First-principles data

[harmonic transition-state theory on optB88-vdW//rev-vdW-DF2] elementary step Si₂H₆(ads) + Br(ads) → SiH₃SiH₂(ads) + HBr(ads) on Si-terminated NbSi₂(101̄2) at a precoverage of 6.5 Br nm⁻², 1.53 nm² of surface per periodic cell (remark: the same calculation in rev-vdW-DF2 missed its lab check on clean surfaces' barriers; the surface itself rearranges; the layer rearranges into a higher form than its reference, and a lower one may exist; an adsorbed state may be short-lived; the barrier may be too high, as the path starts above the reactants' lowest state): log10 of the backward rate constant in site⁻¹ s⁻¹ at 300 °C and unit coverages = -2.4
[harmonic transition-state theory on rev-vdW-DF2] reaction AlH2(dmap)* → AlH2* + dmap* on Al/Cu-terminated θ-CuAl2(101), dmap: 1-dimethylamino-2-propoxide (remark: this method missed its lab check on barriers; the barrier may be far too high, as the path may not begin at the reactant's lowest pose; DFT didn't follow the whole path): log10 of the backward rate constant in site⁻¹ s⁻¹ at 300 °C and unit coverages = 7.1, common logarithm of the reaction probability per molecule striking the surface from the gas at 300 °C = 0.0
[harmonic transition-state theory on optB88-vdW//rev-vdW-DF2] reaction Hf(CH3)2Cp2* → Hf(CH2)(CH3)Cp2* + H* on Hf/N-terminated HfN(100) (remark: the same calculation in rev-vdW-DF2 missed its lab check on barriers; the barrier may be too low, as DFT didn't follow the whole path): log10 of the backward rate constant in site⁻¹ s⁻¹ at 300 °C and unit coverages = -2.5, common logarithm of the reaction probability per molecule striking the surface from the gas at 300 °C = -4.2
[harmonic transition-state theory on r2SCAN+rVV10//rev-vdW-DF2] reaction Al(CH3CH(CH2)CH3)I2* → Al(CH3CH(CH2)CH3)I* + I* on Al-terminated D023-ZrAl3(110) (remark: the same calculation in rev-vdW-DF2 missed its lab check on barriers; no saddle was found on the path; a reactant or product has no intact minimum): log10 of the backward rate constant in site⁻¹ s⁻¹ at 300 °C and unit coverages = 10.2